Computed values

* KNaYScTe4 (P2/m): TASK hole conductivity effective mass (directional harmonic mean) 0.383 m_0